compound & symmetry & case & functional & result \\
\hline
monoclinic GaInSTe & Pm & - & HSE06 hybrid DFT & calculated lowest direct bandgap 1.847 eV \\
monoclinic BrClH₂O₂PbSr & Cm & +3% uniaxial strain along [100], other dimensions held & DFT (PBEsol) & lowest zone-center optical phonon frequency (negative if imaginary) 44.57 cm-1; one-third of the trace of the high-frequency dielectric tensor 3.860; polarization-averaged long-wavelength refractive index 1.965 \\
Cd2MnI6 & P-31m & - & rVV10 & polycrystalline shear modulus in the Voigt-Reuss-Hill approximation 9.21 GPa; isotropic Young's modulus in the Voigt–Reuss–Hill (VRH) scheme 24.11 GPa; single-crystal elastic constant C11 44.00 GPa; single-crystal elastic constant C12 18.14 GPa; single-crystal elastic constant C13 11.47 GPa; single-crystal elastic constant C33 27.03 GPa \\
C15 Ir₂Lu & - & - & rMS-RPBEl & E_form -0.79 eV per atom \\